{"compound": "GdPuH₂I₄", "space_group": "P-6m2", "method": "r2SCAN+rVV10", "formation energy per atom [eV atom⁻¹]": -1.30}
{"compound": "Ni₅Pt₄Cu₄", "space_group": "I4/m", "method": "r²SCAN", "plasma frequency [eV]": 4.09, "√⟨v_F²⟩ [×10⁵ m/s]": 2.93, "electrical resistivity times electron MFP [×10⁻¹⁶ Ω m²]": 12.7, "lowest plasma frequency ωp [eV]": 3.96, "maximum Drude plasma frequency [eV]": 4.15, "ρ0λ along the best axis [×10⁻¹⁶ Ω m²]": 12.5}
{"compound": "MgMo₄Ir₅", "space_group": "P4/mmm", "method": "r²SCAN", "incompressibility [GPa]": 272}
{"compound": "BaCoV₂O₈", "space_group": "P-3", "method": "r2SCAN+U", "mean atoms-in-molecules (AIM) basin volume for Ba [Å3]": 23.6, "mean atoms-in-molecules (AIM) basin volume for Co [Å3]": 6.5, "mean atoms-in-molecules (AIM) basin volume for V [Å3]": 7.6, "mean atoms-in-molecules (AIM) basin volume for O [Å3]": 14.7}
{"compound": "La₃Al₂VO₉", "space_group": "C2/m", "method": "r2SCAN+U", "K/G": 1.75, "speed of sound (longitudinal) [km/s]": 7.41, "vt [km/s]": 4.22, "average elastic wave velocity vm [km/s]": 4.69, "Debye temperature [K]": 624, "minimum lattice contribution to the thermal conductivity [W m⁻¹ K⁻¹]": 1.8}
{"compound": "BaAgP", "space_group": "Cmcm", "method": "r2SCAN+rVV10", "electron effective mass for density of states calculations [m_0]": 0.26, "NC (300 K) [cm^-3]": 3.3e+18, "ΔE to next CB [eV]": 1.22, "effective mass (holes) [m_0]": 0.22, "hole density-of-states effective mass [m_0]": 0.32, "valence band effective density of states Nv at 300 K [cm^-3]": 4.6e+18}
{"compound": "GdPtP", "space_group": "P-6m2", "method": "r²SCAN", "avg. Bader charge (Gd) [e]": 1.75, "avg. Bader charge (Pt) [e]": -1.06, "avg. Bader charge (P) [e]": -0.69}
{"compound": "Tl3Bi2TiTe6", "space_group": "C2/m", "method": "r2SCAN+rVV10", "average titanium spin moment with its induced spin polarisation included [μB]": 1}